With PBEsol+D3(BJ), we obtain for La at the Ba position (10-fold site) in barium trisulfide (BaS<sub>3</sub>) [P2<sub>1</sub>2<sub>1</sub>2] (1 of 8 replaced) (remark: doubtful: the moment doesn't fit the electron count, so bands are partly filled on this k-mesh) a net spin moment of the cell of 0.741 μB and a largest spin moment on one atom of 0.086 μB.
With DFT-HSE06, we obtain for a neutral Au antisite on the Tm site in AuNi<sub>4</sub>Tm [F-43m] (24 atoms per supercell) (remark: doubtful) a net spin moment of the cell of 16.94 μB.
With CAM-B3LYP, we obtain for Sb at the Se position (site 2 of 2) in zirconium(IV) selenide (ZrSe<sub>2</sub>) [P6<sub>3</sub>mc] (1 of 16 replaced) (remark: doubtful) a net spin moment of the cell of 0.000 μB and a largest spin moment on one atom of 0.000 μB.
Calculations on Nb substituting for Y in YScO3 [Pnma] (25% Nb) with DFT-r2SCAN yield a net spin moment of the cell of 2 μB.
Calculations on P at the O position in Ba<sub>3</sub>N<sub>2</sub>NiO [P4/mmm] (1 of 4 replaced) with DFT-r2SCAN yield a net spin moment of the cell of 7 μB and a largest spin moment on one atom of 0.991 μB.
With r²SCAN+rVV10, we obtain for a neutral Pd antisite on the Al site in AlNiPdRh [F-43m] (32 atoms per supercell) (remark: doubtful) a net spin moment of the cell of 10.59 μB.
Calculations on Fe at the Cr position in BaCrS<sub>2</sub> [P4/nmm] (1 of 8 replaced) with DFT-r2SCAN yield a net spin moment of the cell of 0.000 μB and a largest spin moment on one atom of 3.408 μB.
Calculations on Bi substituting for Si in CaAlSiO4F [C2/c] (1 in 4) with DFT-r2SCAN yield a net spin moment of the cell of 1 μB and a largest spin moment on one atom of 0.252 μB.
Calculations on Ag at the Sc position in monoclinic wolframite scandium orthoniobate (1 of 4 replaced) with DFT-r2SCAN yield a net spin moment of the cell of 2 μB and a largest spin moment on one atom of 0.794 μB.
With DFT-r2SCAN, we obtain for a neutral O vacancy (site 4 of 4) in Ba<sub>2</sub>O<sub>9</sub>SrTi<sub>3</sub> [Cmm2] (30 atoms per supercell) (remark: doubtful: the moment doesn't fit the electron count, so bands are partly filled on this k-mesh) a net spin moment of the cell of 1.654 μB and a largest spin moment on one atom of 0.223 μB.
Calculations on a neutral Sb vacancy in Cs<sub>4</sub>CuRbSb<sub>2</sub> [R-3m] (32 atoms per supercell) with DFT (LDA) (remark: doubtful) yield a net spin moment of the cell of 0.000 μB and a largest spin moment on one atom of 0.000 μB.
With DFT-PBEsol, we obtain for Ag at the Cd position (site 3 of 4) in Cd<sub>4</sub>HgSe<sub>6</sub>Zn [P3m1] (1 of 16 replaced) (remark: doubtful: the moment doesn't fit the electron count, so bands are partly filled on this k-mesh) a net spin moment of the cell of 0.553 μB and a largest spin moment on one atom of 0.066 μB.
Calculations on Ag at the Nb position in layered lithium niobite (1 of 8 replaced) with DFT-r2SCAN yield a net spin moment of the cell of 2 μB and a largest spin moment on one atom of 0.279 μB.
Calculations on Bi at the Mn position in Cs<sub>2</sub>MnSnTe<sub>4</sub> [P-1] (1 of 4 replaced) with mBEEF yield a net spin moment of the cell of 14 μB and a largest spin moment on one atom of 4.415 μB.
With DFT (LDA), we obtain for Pd at the Mo position in wolframite-type magnesium molybdate (1 of 4 replaced) a net spin moment of the cell of 2 μB and a largest spin moment on one atom of 0.510 μB.
With mBEEF, we obtain for P substituting for Te (next to 4 Zn) in HgZn2S2Te [P3m1] (1 in 8) (remark: doubtful) a net spin moment of the cell of 0.111 μB and a largest spin moment on one atom of 0.018 μB.
Calculations on a neutral Cu antisite on the Ca site in Ca<sub>2</sub>CoCuN<sub>2</sub> [Pmmm] (24 atoms per supercell) with DFT-r2SCAN (remark: doubtful: the moment doesn't fit the electron count, so bands are partly filled on this k-mesh) yield a net spin moment of the cell of 0.688 μB and a largest spin moment on one atom of 1.653 μB.
Calculations on a neutral I vacancy in γ-H<sub>4</sub>IN (48 atoms per supercell) with PBEsol+D3(BJ) yield a net spin moment of the cell of 0.926 μB and a largest spin moment on one atom of 0.014 μB.
With DFT-PBEsol, we obtain for Zr substituting for Ba in BaNiO3 [P63mc] (1 in 6) a net spin moment of the cell of 2 μB and a largest spin moment on one atom of 0.466 μB.
Calculations on O at the F position (site 1 of 3) in F<sub>5</sub>InZn [C2/c] (1 of 20 replaced) with DFT-r2SCAN yield a net spin moment of the cell of 1 μB and a largest spin moment on one atom of 0.846 μB.
With DFT-PBEsol, we obtain for Bi substituting for Ca in CaLa2Se4 [P2/m] (1 in 4) (remark: doubtful) a net spin moment of the cell of 0.098 μB and a largest spin moment on one atom of 0.014 μB.
Calculations on Re at the Ge position in GeLa<sub>2</sub>MgO<sub>6</sub> [R-3] (1 of 4 replaced) with DFT-r2SCAN yield a net spin moment of the cell of 3 μB.
Calculations on P at the Se position (3-fold site) in CuLaSe<sub>2</sub> [P2<sub>1</sub>/c] (1 of 16 replaced) with r²SCAN+D3(BJ) (remark: doubtful) yield a net spin moment of the cell of 0.407 μB and a largest spin moment on one atom of 0.072 μB.
With HISS, we obtain for In at the vanadium position in O<sub>6</sub>Ti<sub>2</sub>V [C222] (1 of 4 replaced) a net spin moment of the cell of 2 μB and a largest spin moment on one atom of 1.564 μB.